First-principles data

At the GGA-PBEsol level, the band of the Si-O stretch of OH bonded to Mg and Si (one mode per cell) at the reacting site after the step O-SiMe3* + MgCp2 → O-Mg(C5H5)* + Si(C5H5)Me3 (earlier: SiMe3(NMe2) binds at O-H and loses NMe2 as HNMe2) on hydroxylated (101) face of α-cristobalite SiO$_2$ with 4.9 OH nm⁻² present as single silanols (1.6 nm² surface cell) (remark: the product may have lower forms) shows a mean bond distance of the stretching bonds of 1.674 Å. At the GGA-PBEsol level, the band of the antisymmetric Hf-O stretch of OH bonded to two Hf (mixed with the bend of OH bonded to two Hf; one mode per cell) at the reacting site after the step O-H* + (O)2HfCl2* → (O)3HfCl* + HCl (earlier: HfCl4 binds at O-H and loses Cl as HCl, then the grafted group loses Cl as HCl to another O-H; one surface proton had also moved) on hydroxylated monoclinic HfO2(001), with 7.6 bridging OH per nm² (1.1 nm² cell) (remark: the product may have lower forms) shows a mean bond distance of the stretching bonds of 2.170 Å. At the r2SCAN+rVV10 level, the band of the Si-H stretch of SiH bonded to three Ru (one mode per cell) at the reacting site before the step Cl* + SiH3* → SiH3Cl (earlier: SiH3Cl dissociates at its bond to Cl) on bare Ru(0001) (1.0 nm² cell) shows a mean bond distance of the stretching bonds of 1.483 Å and a k$_∥$ (Cartesian, interatomic, along the bond) of 17.0 eV/Å². According to r2SCAN+rVV10, the band of the Ga-O stretch of O bonded to two Ga and In (one mode per cell) at the reacting site before the step O-GaMe2* + H2O → O-GaMe(OH)* + CH4 (earlier: GaMe3 binds at O-H and loses Me as CH4) on a-InGaZnO$_4$ (6.9 OH/nm²) (1.2 nm² surface cell) (remark: one small patch, and a learned potential made the glass) has a mean bond distance of the stretching bonds of 1.885 Å, a k$_∥$ (Cartesian, interatomic, along the bond) of 10.9 eV/Å² and a participation of the named motion in the band of 58 %. At the r2SCAN+rVV10 level, the band of the O-H stretch of hydrogen-bonded OH bonded to two Al (one mode per cell) at the reacting site after the step O-H* + RuCp2 → O-Ru(C5H5)* + CpH on hydroxylated α-Al$_2$O$_3$(0001) surface with 15.3 bridging OH groups per nm² (1.4 nm² surface cell) (remark: the product may have lower forms) shows a mean bond distance of the stretching bonds of 0.962 Å, a k$_∥$ (Cartesian, interatomic, along the bond) of 47.5 eV/Å² and a HB length (H...O) of 1.95 Å.